Calculated properties

According to HSE06-D3(BJ)//r²SCAN+rVV10, a neutral Sc atom on Al's site in clean AlN(0001) with a 2×2 Al-adatom reconstruction (slab model with a 1.00 nm² lateral cell) (remark: r2SCAN+rVV10 missed its lab check; includes a rearrangement of the surface) has a segregation energy from the fifth atomic layer to an adatom's place (negative if favourable) of 0.76 eV.